triclinic V3UO10 [P-1], (100) surface, terminated by 2 O, with O beneath, from the bulk band edges
functional: r²SCAN+U
ionisation energy: 6.27 eV

monoclinic IrPt2Te6 [C2/m]
functional: r²SCAN+rVV10
theoretical monolayer bandgap Eg: 0.00 eV

trigonal Zn2SrAs2 [P-3m1], point defect V_{As}, under the most favorable growth conditions for the defect
functional: r²SCAN with HSE06 band edges
remark: further charges may be stable
ΔEf(q = +3) with the Fermi energy at the VBM: 1.98 eV
ΔEf(q = +2) with the Fermi energy at the VBM: 1.73 eV
ΔEf(q = +1) with the Fermi energy at the VBM: 1.46 eV
ΔEf(q = 0) with the Fermi energy at the VBM: 2.37 eV
ΔEf(q = -1) with the Fermi energy at the VBM: 3.12 eV
ΔEf(q = -2) with the Fermi energy at the VBM: 3.96 eV

C4H7ClN2Na2O4S [Imma]
functional: r²SCAN+rVV10 with HSE06 band edges
EC − EF at the n-type dopability limit: 1.09 eV

orthorhombic ordered W0.5Mo0.5S2 [Cmm2], point defect S_{W}, under the most favorable growth conditions for the defect
functional: r²SCAN+rVV10 with HSE06 band edges
defect formation enthalpy with the Fermi energy at midgap: 3.06 eV

GeO2, La migration by the vacancy mechanism, rutile, on Ge's site, paired with a vacancy of Ge, charge -5
functional: HSE06
remark: this method missed its lab check
migration barrier along [0 0 1]: 2.70 eV

cubic strontium hafnium oxide, (100) surface, HfO2-terminated, with SrO beneath, from the bulk band edges
functional: r2SCAN
E_vac − E_CBM: 0.87 eV

cubic AlMnRu2 [Fm-3m], (111) surface, terminated by a half layer of Mn, with Ru beneath
functional: r2SCAN
magnetization integrated within the sphere around each topmost Mn atom: 4.00 Bohr magnetons